Simulation summary

YSc$_7$ (space group Fm$\bar{3}$m, no. 225) / r2SCAN meta-GGA / density of electronic states g(E) within roughly 0.4 eV on either side of the Fermi level: 1.766 states/eV per atom
Ru$_2$IrCuAl$_4$ (space group P4/mmm, no. 123) / r²SCAN-L / density of electronic states g(E) within roughly 0.4 eV on either side of the Fermi level: 0.317 states/eV per atom
Y$_4$Au$_3$Zn (space group Pmm2, no. 25), neutral zinc interstitial, periodic cell with 32 atoms / DFT (PBEsol) / density of electronic states g(E) within roughly 0.4 eV on either side of the Fermi level: 0.787 states/eV per atom
ZnIn$_5$Te$_8$ (space group C2, no. 5), neutral tellurium vacancy (site 4 of 4), periodic cell with 28 atoms / DFT-LDA / density of electronic states g(E) within roughly 0.4 eV on either side of the Fermi level: 0.108 states/eV per atom
Mn$_4$ZnGaC$_2$ (space group P$\bar{6}$m2, no. 187), neutral manganese antisite on the gallium site, periodic cell with 32 atoms / r²SCAN+rVV10 / density of electronic states g(E) within roughly 0.4 eV on either side of the Fermi level: 0.403 states/eV per atom / spin polarisation of the electronic states near the Fermi level: -29.20 % / total magnetization of the cell: 43.06 Bohr magnetons / largest local spin magnetic moment μ$_{spin}$: 3.933 Bohr magnetons
Mn2FePtNi6Pd2 (space group P1) / DFT (PBEsol) / density of electronic states g(E) within roughly 0.4 eV on either side of the Fermi level: 0.862 states/eV per atom / spin polarisation of the electronic states near the Fermi level: -11.09 % / largest local spin magnetic moment μ$_{spin}$: 3.425 Bohr magnetons / ΔE$_{mix}$ vs. Cm Mn$_2$FePtNi$_8$ and Cm Mn$_2$FePtPd$_8$: 32.00 meV per atom
MnNi5Se8 (space group I-4m2) / DFT-LDA / density of electronic states g(E) within roughly 0.4 eV on either side of the Fermi level: 0.635 states/eV per atom / spin polarisation of the electronic states near the Fermi level: -15.61 % / largest local spin magnetic moment μ$_{spin}$: 2.295 Bohr magnetons
Ca2La2Pd2CuAg (space group Cm) / r2SCAN meta-GGA / density of electronic states g(E) within roughly 0.4 eV on either side of the Fermi level: 0.654 states/eV per atom / Voigt–Reuss–Hill shear modulus: 18.99 GPa / Young's modulus E in the Hill approximation: 50.86 GPa / ΔE$_{mix}$ vs. Amm2 CaLaPdCu and Amm2 CaLaPdAg: 3.156 meV per atom / ν (Hill average): 0.339 / polycrystalline P-wave velocity: 3.581 km s⁻¹
Zr5Ti3N4 (space group Pmm2), neutral O interstitial, 36-atom cell / DFT (PBEsol) / density of electronic states g(E) within roughly 0.4 eV on either side of the Fermi level: 0.522 states/eV per atom
Sr2AuZn3 (space group Fmmm), neutral Au vacancy, 36-atom cell / HISS / density of electronic states g(E) within roughly 0.4 eV on either side of the Fermi level: 0.508 states/eV per atom
Ni$_6$AgS$_8$ (space group R$\bar{3}$, no. 148), neutral sulfur vacancy (next to 1 Ag and 3 Ni), periodic cell with 30 atoms / HSE06 hybrid DFT / density of electronic states g(E) within roughly 0.4 eV on either side of the Fermi level: 0.302 states/eV per atom
NbTi$_5$Si$_6$ (space group Immm, no. 71), neutral niobium antisite on the titanium site (site 1 of 3), periodic cell with 24 atoms / r2SCAN meta-GGA / density of electronic states g(E) within roughly 0.4 eV on either side of the Fermi level: 0.535 states/eV per atom